Computed values

* BeZnGe2N4 [I-4]: PET-MAD-S 1.6+D3(BJ) (machine-learned potential) volume 10.1 Å³ per atom
* ordered Ba0.2Ca0.8Te [C2/m]: DFT (PBEsol) shortest distance from Ba to its first shell of neighbours 3.348 Å, longest distance from Ba to its first shell of neighbours 3.369 Å